compound, symmetry, functional, result
Ce2FeSb4, P-4m2, r2SCAN meta-GGA, largest atomic moment 2.81 μB; magnetisation 0.00 T; size of the spin polarisation at Fermi level 0.0 %; lead of parallel spins over the best other order -79 meV per magnetic atom
rhombohedral CrPdKF₆, R3, r2SCAN+U, largest atomic moment 2.45 μB; magnetisation 0.00 T